Simulation summary

Q: What does HSE06 give for SnGe3Si (space group Imm2)?
A: The theoretical smallest direct gap is 0.403 eV.

Task: estimate the r²SCAN result for hcp Hf (-1% biaxial strain in the (10-10) plane) (remark: without LO-TO splitting).
Answer: highest zone-center phonon 105 cm⁻¹